Simulation summary

Sr2HfPbO6 (Fm-3m), on the lattice of Sr2TiPbO6 / PBE (remark: doubtful) / hole effective mass (harmonic mean over directions): 1.227 m₀
Al₆P₅As (P3m1, No. 156), under an applied pressure of 3 GPa / PBEsol+D3 / hole effective mass (harmonic mean over directions): 0.385 m₀